DFT results

Within vdW-DF2, Sr_Ba in BaZnGa (space group P63/mmc, No. 194) (1-in-8 replacement) is found to have a DOS near E_F (about ±0.4 eV) of 0.841 states/eV per atom.

Hf_Sc (5-fold site) in Sc2V2GeSi (space group P4mm, No. 99) (doped with 25% hafnium) was studied in DFT-HSE06, where its DOS near E_F (about ±0.4 eV) equals 0.431 states/eV per atom, its spin polarisation in the vicinity of the Fermi level equals -6.21 %, its net magnetic moment of the simulation cell (spin only) equals 2.557 μ_B and its maximum spin magnetic moment on a single atom equals 0.345 μ_B.

The (10-10) face of BaPdIn (space group P-62m, No. 189) (6.7-Å-thick slab) was studied in DFT-r2SCAN (remark: doubtful), where its DOS near E_F (about ±0.2 eV) equals 0.569 states/eV per atom.

Within v2-sregTM, a neutral Pt vacancy in Pt2Cu3 (space group P42/m) (40-atom cell) is found to have a DOS near E_F (about ±0.4 eV) of 0.614 states/eV per atom.

Y4Ru3Ni (space group I4/mmm, No. 139) was studied in PET-OMat-S (machine-learned potential), where its elastic tensor component C44 equals 31.93 GPa, its Poisson's ratio ν_H in the Hill approximation equals 0.326, its longitudinal acoustic velocity (polycrystalline average) equals 4.529 km/s, its aggregate shear-wave velocity V_S equals 2.302 km/s and its elastic-constant Debye temperature T_D equals 284.8 K.

Pt_Ru in MgRu2B2 (space group P4/mbm, No. 127) (1-in-12 replacement) was studied in optB88-vdW, where its DOS near E_F (about ±0.4 eV) equals 0.370 states/eV per atom.

The (110) face of SrCa2Au (space group P4mm, No. 99) (8.0-Å-thick slab) was studied in DFT-PBEsol, where its DOS near E_F (about ±0.2 eV) equals 0.944 states/eV per atom.

The (100) surface of Co2Ge3O8 (space group C2/m) (14.3 Å film) was studied in DFT-r2SCAN, where its ionization potential (IP) equals 4.83 eV.

Within DFT-HSE06, MgZr2As2 (space group P4/mbm) is found to have a calculated band gap of 0.00 eV.

Within DFT (LDA), Vac_Co (q = 0) in TiCrCo2 (space group P4/mmm, No. 123) (32-site supercell, all Δμ = 0 relative to the elemental phases) (remark: doubtful: it includes the strain energy of another functional's geometry) is found to have a formation energy E_f of 2.00 eV.

Within DFT-r2SCAN, the (101) surface of BaCaAsF (space group P4/nmm) (8.4 Å film) (remark: doubtful: the cells may differ in a second way, such as a distortion that only some of them made, so their differences needn't come from the stated change) is found to have an ionization potential (IP) of 3.47 eV.

Pb3SeTe2 (space group Pmmn, No. 59) was studied in PET-OMAD-S (machine-learned potential), where its E_form equals -0.42 eV/atom.

Within r2SCAN+D4, a sheet of Bi2Te3 (space group R3m) (3 layers) is found to have a cleavage energy of 0.25 J/m2.

Vac_Zn (q = 0) in MnZnTi2O6 (space group R3, No. 146) (40-site supercell, all Δμ = 0 relative to the elemental phases) was studied in BLYP (remark: doubtful: it includes the strain energy of another functional's geometry), where its formation energy E_f equals 1.51 eV.

Within DFT (LDA), a sheet of VP2S6 (space group R3) (2 layers) is found to have a maximum spin magnetic moment on a single atom of 1.085 μ_B.

YIr2GaSi (space group P4/nmm) was studied in DFT-r2SCAN, where its E_form equals -1.05 eV/atom.

The (10-10) face of Sr2Zn6Ga3 (space group P-62m, No. 189) (20.0-Å-thick slab) was studied in MACE-MPA-0 (machine-learned potential), where its surface formation energy equals 0.63 J/m2.

Within DFT-r2SCAN, Pt9Li2Ag (space group P-3m1) is found to have a mean atomic volume of 14.8 A^3/atom.

Sc6Ru4Ir (space group Imm2, No. 44) was studied in DFT-PBEsol, where its mean atomic volume equals 17.2 A^3/atom.

Within DFT-PBEsol, Ga substituting for In in Pt8In2P (space group Cmmm) (1 in 6) is found to have a ΔE_sub of -0.12 eV.

Within r2SCAN+SOC, the (11-20) surface of ZnInAsSe (space group R3m) (16.7 Å film) is found to have a calculated minimum vertical band gap of 1.149 eV.

Vac_Ti (q = 0) (next to 5 C and 1 N) in TiNbCN (space group P4mm, No. 99) (32-site supercell, all Δμ = 0 relative to the elemental phases) was studied in OFR2 (remark: doubtful: it includes the strain energy of another functional's geometry), where its formation energy E_f equals 4.74 eV.

A neutral Si vacancy (next to 1 Mo, 5 Si and 4 W) in WMoGeSi3 (space group P4/mmm) (48-atom cell, from the pure elements) was studied in PET-OMAD-S (machine-learned potential), where its formation energy E_f equals 2.51 eV.

Within DFT-PBEsol, Ga5PAs3Sb (space group Imm2) (remark: doubtful: the gap is so narrow that the bands may be inverted) is found to have a conduction-band effective mass of 0.03 mₑ.

ZrInSb2 (space group Amm2) was studied in SCAN+rVV10 (remark: doubtful: it includes the strain energy of another functional's geometry), where its E_form equals -0.42 eV/atom.

Within DFT-r2SCAN, the (100) face of Cd2Zn3S2Se3 (space group Imm2, No. 44) (4.0-Å-thick slab) is found to have an E_vac − E_CBM of 3.39 eV.

A (100) slab of TiTaSi (thickness ≈ 11 Å, indices referred to the ordered cell, Hf substituted for the outermost Ti) was studied in DFT-r2SCAN, where its vacuum work function equals 4.07 eV.

V substituting for Ti (14-fold site) in Ti3NbMn4 (space group Pmmm) (1 in 12) was studied in OFR2 (remark: doubtful: it includes the strain energy of another functional's geometry), where its ΔE_sub equals -0.08 eV.

Within HISS+SOC, the (11-20) face of ordered Hf0.5Zr0.5B2 (space group P6/mmm, No. 191) (4.7-Å-thick slab) (remark: doubtful) is found to have a vacuum work function of 4.13 eV.

Within DFT-HSE06, the (010) face of MoAs2 (space group C2/m, No. 12) (6.6-Å-thick slab) is found to have a DOS near E_F (about ±0.2 eV) of 0.460 states/eV per atom.

TaIrGe (space group P-43m, No. 215) was studied in DFT-r2SCAN, where its theoretical density equals 13.17 g/cm³, its average nearest-neighbor distance ⟨d_NN⟩ equals 2.597 Å, its unit-cell parameter a equals 6.081 Å and its average distance from Ir to its 8 nearest neighbors equals 2.635 Å.

Hf_Ta in Ta2CoAl3 (space group R-3m, No. 166) (1-in-8 replacement) was studied in vdW-DF3-opt2, where its DOS near E_F (about ±0.4 eV) equals 0.788 states/eV per atom.